| Formula | Symmetry | Case | Method | Remark | Result |
|---|---|---|---|---|---|
| tetragonal AgZn2InTe4 | I-42m | - | r2SCAN | - | minimum directional electron effective mass 0.10 mₑ; largest principal value of the conduction-band effective mass tensor 0.11 mₑ; energy of the next band above the CBM at the same k-point, relative to the CBM 1.36 eV; minimum CB to CB+1 separation ΔE_min around the CBM 1.26 eV; energy separation between the CBM and the opposite-spin conduction band edge 0.00 eV; mh* along the lightest direction 0.48 mₑ |
| SrSnGeO5 | C2/c | - | r2SCAN | without LO-TO splitting | highest-frequency Γ mode without LO–TO splitting 829 cm^-1 |
| trigonal Ba3Pt2Zn2As4 (01-14) surface | P-3m1 | - | r2SCAN | - | γ_surf 0.6 J m-2 |
| monoclinic CaNiRuB2 | C2/c | - | r2SCAN | - | bulk modulus 143 GPa |
| Sr3Sc4O9 | R3 | - | a calculation of effective masses (r2SCAN on HSE06's structure, without spin-orbit coupling) | - | average effective mass of holes 6.50 mₑ; mh* along the lightest direction 5.19 mₑ; largest principal effective mass of holes 13.11 mₑ; m*_DOS,h 6.73 mₑ; energy separation between the highest and second-highest valence bands at the VBM k-point 0.18 eV; smallest separation ΔE_min to the next band for near-edge hole states 0.02 eV |
| LiNb3O8 | P21/c | - | r2SCAN with the gap of HSE06, with independent particles | - | max. principal optical refractive index extrapolated to zero photon energy 2.24; E0 (Wemple-DiDomenico model) 7.8 eV |
| monoclinic Na3InO3 | P21/c | temperature: 900, bands: hse06, carriers: electrons, doping: 19 | AMSET without the carriers' screening of phonons (r2SCAN's bands fitted to HSE06's, with spin-orbit coupling) | - | electron mobility at 900 K (AMSET) 8 cm²/Vs; electron mobility μe at 900 K along the second-highest-mobility axis (AMSET) 8 cm²/Vs; relative contribution of polar optical phonons to electron scattering in the pure crystal at 900 K 100 %; polar optical phonon scattering rate of electrons in the pure crystal at 900 K 554.7 per ps; AMSET-calculated mobility at 900 K for an electron concentration of 10¹⁹ cm⁻³ 7 cm²/Vs; electron conductivity σn at 900 K (10¹⁹ electrons/cm³, AMSET) 12 S/cm |
| cubic CaY2O4 | Fd-3m | - | r2SCAN | - | largest eigenvalue of κ_lat (r2SCAN, phonon BTE, T = 300 K) 16.61 W/(m·K) |
| monoclinic Pb6Te5 | C2/m | - | r2SCAN+rVV10 | - | density 8.16 g cm⁻³; decomposition energy ΔEd (compound minus competing phases) 130 meV/atom; cohesive energy (E_coh) 3.15 eV atom⁻¹; electronic density of states at the Fermi level N(EF) 0.13 per eV per atom |
| orthorhombic KAlSb4 | Pnma | - | HSE06 | - | theoretical minimum direct band gap 0.76 eV; density 4.56 g cm⁻³; decomposition energy ΔEd (compound minus competing phases) -29 meV/atom |
| InGaAsP | I212121 | - | HSE06 | - | theoretical minimum direct band gap 1.41 eV |
| orthorhombic Ti3WN6 | Cmc21 | - | G0W0 from r2SCAN (with r2SCAN's spin-orbit coupling added) | - | theoretical smallest direct gap from G0W0 with spin-orbit coupling 1.90 eV; theoretical Eg,dir − Eg (G0W0+SOC) 0.26 eV |
| tetragonal AuTl3Bi | P42/mnm | gap: HSE06 | an index that was given by hand | with an index that was given by hand | best focus (BF) difference between two pitches on the photomask 17.0 nm; film thickness required to reach an optical density of 3 at 193 nm 83 nm; contrast for dense lines and spaces on the mask 94.8 %; film refractive index at 193 nm 0.79; k_film(193 nm) 1.39 |
| ZrSnSe4 | Imm2 | - | optB86b-vdW | - | magnetization M 0.0 Bohr magnetons per atom |
| tetragonal CuAl5S8 (001) surface | P-42m | - | r2SCAN | - | ionisation energy 6.0 eV |
| inverse spinel zinc orthostannate | Imma | - | Boltzmann equation in the hybrid HSE06 | - | coherence fraction κC/κL at room temperature (HSE06, BTE) 3.55 %; κL,max/κL,min (HSE06, 300 K) 1.33; smallest principal value of the lattice thermal conductivity tensor at room temperature (HSE06) 10.8 W/(m·K); mean phonon Γ/ω (HSE06, 300 K) 2.3 %; average κL at room temperature (HSE06, BTE) 12.05 W/(m·K) |